According to DFT (r2SCAN), HfZr3Sn4O12 in Pc, #7 has a formation energy of -2.78 eV per atom.
According to DFT (r2SCAN), USeS in Pnma has a volume of 22.3 Å³ per atom.